Simulation summary

Task: estimate the r²SCAN+D3(BJ)-ATM result for titanium substituting for indium (Ti_{In}) in InAl2BN4 [P-42m] (on 1 of 8 sublattice sites).
Answer: total magnetization of the cell 0.926 μB and largest on-site spin moment 0.047 μB

Task: estimate the r²SCAN result for nitrogen substituting for oxygen (N_{O}) in Ba2LaTaO6 [R-3] (on 1 of 18 sublattice sites).
Answer: total magnetization of the cell 1 μB and largest on-site spin moment 0.689 μB

Q: What does LDA give for antimony substituting for selenium (Sb_{Se}) (site 3 of 7) in InGa7TeSe7 [P3m1] (on 1 of 21 sublattice sites) (remark: doubtful: the moment doesn't fit the electron count, so bands are partly filled on this k-mesh)?
A: The total magnetization of the cell is 0.553 μB and the largest on-site spin moment is 0.178 μB.

Q: What does PBEsol give for a neutral Mg vacancy in LiMgBN2 [I-4m2] (45-atom cell) (remark: doubtful)?
A: The total magnetization of the cell is 0.500 μB and the largest on-site spin moment is 0.034 μB.

Q: What does HSE06 give for magnesium substituting for gold (Mg_{Au}) in Ba3Au2Zn2As4 [P-3m1] (on 1 of 6 sublattice sites) (remark: doubtful)?
A: The total magnetization of the cell is 0.001 μB and the largest on-site spin moment is 0.001 μB.

Task: estimate the r²SCAN+D3(BJ)-ATM result for molybdenum substituting for magnesium (Mo_{Mg}) in post-perovskite MgGeO3 (on 1 of 6 sublattice sites) (remark: doubtful: the moment doesn't fit the electron count, so bands are partly filled on this k-mesh).
Answer: total magnetization of the cell 2.161 μB and largest on-site spin moment 1.400 μB

Q: What does r²SCAN give for a neutral Ba vacancy in Ba2ZrSnO6 [P4/mmm] (30-atom cell)?
A: The total magnetization of the cell is 2 μB and the largest on-site spin moment is 0.156 μB.

Task: estimate the HSE06 result for chlorine substituting for oxygen (Cl_{O}) in Ba2FeNbO6 [Fm-3m] (on 1 of 24 sublattice sites) (remark: not the ground state).
Answer: total magnetization of the cell 19 μB and largest on-site spin moment 4.106 μB

Q: What does r²SCAN give for scandium substituting for titanium (Sc_{Ti}) in MgLu2TiO6 [P21/c] (on 1 of 4 sublattice sites)?
A: The total magnetization of the cell is 0.992 μB and the largest on-site spin moment is 0.101 μB.

Q: What does PBEsol+U give for vanadium substituting for germanium in spinel Ni2GeO4 (on 1 of 4 sublattice sites)?
A: The total magnetization of the cell is 17 μB and the largest on-site spin moment is 1.791 μB.

Q: What does PBEsol give for antimony substituting for palladium (Sb_{Pd}) in BaPdCl4 [Pbcn] (on 1 of 4 sublattice sites)?
A: The total magnetization of the cell is 1 μB and the largest on-site spin moment is 0.575 μB.

Q: What does r²SCAN+D3(BJ)-ATM give for a neutral missing nitrogen atom (V_{N}) (site 2 of 2) in ordered Sc0.5In0.5N [Pmc21] (simulation box of 32 atoms)?
A: The total magnetization of the cell is 0.999 μB and the largest on-site spin moment is 0.071 μB.

Q: What does LDA give for a neutral missing phosphorus atom (V_{P}) (site 2 of 4) in InAl4P4As [Imm2] (simulation box of 30 atoms) (remark: doubtful)?
A: The total magnetization of the cell is 0.160 μB and the largest on-site spin moment is 0.011 μB.

Task: estimate the r²SCAN result for a neutral native chromium interstitial (Cr_{i}) in RbScCr2O8 [C2/m] (simulation box of 36 atoms).
Answer: total magnetization of the cell 6 μB

Q: What does MS-PBEl give for barium substituting for lanthanum (Ba_{La}) in K2AcLaS4 [P2/m] (on 1 of 4 sublattice sites) (remark: doubtful)?
A: The total magnetization of the cell is 0.912 μB.

Q: What does HISS give for a neutral native tin interstitial (Sn_{i}) in AgMnSnSe4 [Imma] (simulation box of 28 atoms)?
A: The total magnetization of the cell is 17.18 μB and the largest on-site spin moment is 4.373 μB.

Task: estimate the PBEsol result for arsenic substituting for sulfur (As_{S}) (site 5 of 7) in HfSn3S7Se [Cm] (on 1 of 14 sublattice sites).
Answer: total magnetization of the cell 1 μB and largest on-site spin moment 0.609 μB

Q: What does HSE06 give for a neutral missing cesium atom (V_{Cs}) in CsRhSe2 [P-3m1] (simulation box of 36 atoms) (remark: doubtful)?
A: The total magnetization of the cell is 1 μB.

Q: What does PBEsol give for germanium substituting for phosphorus (Ge_{P}) (site 2 of 2) in CsSiP2O7F [P21] (on 1 of 8 sublattice sites)?
A: The total magnetization of the cell is 0.996 μB and the largest on-site spin moment is 0.287 μB.

Q: What does N12 give for a neutral missing oxygen atom (V_{O}) (next to 2 Ga and 1 W) in Ga2MnWO8 [Cmmm] (simulation box of 24 atoms)?
A: The total magnetization of the cell is 6 μB and the largest on-site spin moment is 2.800 μB.

Q: What does PBEsol give for strontium substituting for potassium (Sr_{K}) (8-fold site) in K2P3 [Fddd] (on 1 of 16 sublattice sites) (remark: doubtful)?
A: The total magnetization of the cell is 0.322 μB and the largest on-site spin moment is 0.015 μB.

Task: estimate the r²SCAN+D3(BJ)-ATM result for carbon substituting for nitrogen (C_{N}) in LaHfNO2 [I212121] (on 1 of 6 sublattice sites).
Answer: total magnetization of the cell 1 μB and largest on-site spin moment 0.488 μB

Task: estimate the TM result for neutral antisite strontium on the cesium sublattice (Sr_{Cs}) in Cs2SrMgBi2 [P-4m2] (simulation box of 24 atoms) (remark: doubtful).
Answer: total magnetization of the cell 0.077 μB and largest on-site spin moment 0.004 μB

Q: What does PBEsol give for mercury substituting for indium (Hg_{In}) in Ba2In2O5 [P4/mmm] (on 1 of 8 sublattice sites) (remark: doubtful: the moment doesn't fit the electron count, so bands are partly filled on this k-mesh)?
A: The total magnetization of the cell is 0.826 μB and the largest on-site spin moment is 0.164 μB.